Simulation summary

| compound | space group | method | remark | ΔH_mix relative to La2Hf2O7 (Fd-3m) and La2Ti2O7 (Fd-3m) [meV per atom] |
|---|---|---|---|---|
| ordered La2Hf1.5Ti0.5O7 | R-3m | r2SCAN | doubtful: it includes the strain energy of another functional's geometry | 2.174 |